Calculated properties

crystal	space group	system	method	remark	result
tetragonal Ga$_4$GeSb$_2$Te	I$\bar{4}$	temperature: 300	Boltzmann equation in the hybrid HSE06	-	directionally averaged HSE06 κ$_L$ at 300 K 12.7 W m⁻¹ K⁻¹; lattice thermal conductivity along the least conductive direction at 300 K (BTE, HSE06) 11.19 W m⁻¹ K⁻¹; ratio of maximum to minimum directional lattice thermal conductivity at 300 K from the Boltzmann transport equation with HSE06 1.20; mode-averaged relative phonon linewidth ⟨Γ/ω⟩ (HSE06 + BTE, 300 K) 0.70 %; ratio of coherences' conductivity κ$_C$ to total lattice thermal conductivity at 300 K (Boltzmann equation, HSE06) 1.00 %
rhombohedral PbLa$_2$O	R$\bar{3}$m	temperature: 300	Boltzmann equation in the hybrid HSE06	without scattering by electrons; metallic, and in good metals electrons carry most of the heat; the lattice part leaves out scattering by electrons, so may be too high	directionally averaged HSE06 κ$_L$ at 300 K 2.59 W m⁻¹ K⁻¹; lattice thermal conductivity along the least conductive direction at 300 K (BTE, HSE06) 2.58 W m⁻¹ K⁻¹; ratio of maximum to minimum directional lattice thermal conductivity at 300 K from the Boltzmann transport equation with HSE06 1.01
monoclinic AlZnCdSbTe$_2$	Cm	temperature: 300	Boltzmann equation in the hybrid HSE06	-	directionally averaged HSE06 κ$_L$ at 300 K 6.46 W m⁻¹ K⁻¹; lattice thermal conductivity along the least conductive direction at 300 K (BTE, HSE06) 6.11 W m⁻¹ K⁻¹; ratio of maximum to minimum directional lattice thermal conductivity at 300 K from the Boltzmann transport equation with HSE06 1.14; mode-averaged relative phonon linewidth ⟨Γ/ω⟩ (HSE06 + BTE, 300 K) 1.41 %; ratio of coherences' conductivity κ$_C$ to total lattice thermal conductivity at 300 K (Boltzmann equation, HSE06) 0.70 %